B2 Ba1 O7 Sb2 in R32
functional: r2SCAN+rVV10
shear modulus: 38 GPa
modulus of elasticity in tension: 99 GPa

K2 Pr1 S4 Sb1 in P2<sub>1</sub>
functional: at 0 K, r2SCAN+rVV10
max. clamped EO coefficient r<sub>ij</sub>: 45.22 pm/V
maximum clamped electro-optic figure of merit n³r: 741.8 pm/V
maximum clamped electro-optic figure of merit n³r/ε (ε along the field): 25.48 pm/V

B1 Be2 Li1 O4 in I-4, temperature: 300, mass of: Li, mass: 21.0
functional: Boltzmann equation in r2SCAN, with Li's mass set to 21
share of κ<sub>lat</sub> due to interband phonon tunnelling at 300 K (r2SCAN, Boltzmann equation, mass substitution on one element): 0.38 %
r2SCAN BTE 4ph share of heat-carrying phonon scattering at T = 300 K with mass substitution on one element: 2.1 %
phonon MFP at 50% κ<sub>L</sub> accumulation at 300 K from the r2SCAN BTE with the atomic mass of one element modified: 116.6 nm
lattice thermal conductivity along the a axis at 300 K from the Boltzmann transport equation in r2SCAN with the atomic mass of one element changed: 61.86 W m⁻¹ K⁻¹
phonon thermal conductivity along the b axis at T = 300 K from r²SCAN Boltzmann transport calculations with the mass of one atomic species modified: 61.86 W m⁻¹ K⁻¹
κ<sub>L</sub> along c at 300 K (r2SCAN BTE, mass of one atomic species changed): 59.69 W m⁻¹ K⁻¹

Al4 C3 in P-3m1
functional: G0W0 from r2SCAN
theoretical E<sub>g</sub>^dir (G0W0+SOC): 2.42 eV
theoretical G0W0+SOC direct–fundamental gap difference: 0.89 eV